Calculated properties

compound & space group & case & method & remark & energy of formation [eV] \\
\hline
Hf$_2$CoCu$_3$Al$_2$ & P3m1 & neutral Al interstitial (Al$_\text{i}$), 32-atom simulation cell, with respect to the elemental phases & r2SCAN+rVV10 & - & 0.31 \\
SnGeSe2 & Cm & neutral Se vacancy (site 3 of 8), 48-atom cell, from the pure elements & hybrid DFT (HSE06) & doubtful: it includes the strain energy of another functional's geometry & 2.43 \\
Au$_6$Cu & P4/mmm & neutral interstitial C (C$_\text{i}$), Cu-rich case, periodic cell with 28 atoms & DFT (r2SCAN) & doubtful & 3.67 \\
NaAlPO4F & C2/c & V_F^× defect, 48-atom cell, from the pure elements & DFT (r2SCAN) & - & 7.06 \\